Computed values

compound & symmetry & case & functional & result \\
\hline
HfNiCuAl & P3̄m1 & - & HSE & computed electronic band gap 0.00 eV \\
USbAsO₆ & Cm & superlattice period 1 + 1 & HSE06+D3(BJ) & directionally averaged hole effective mass (harmonic mean) 0.893 m_e \\
Y₂H₂ClI₃ & P3m1 & - & HSE06+D3 & volume 25.3 Å3/atom \\
NiSi & Pmmn & - & LDA & density of states within about 0.4 eV of the Fermi energy 0.282 states/eV per atom \\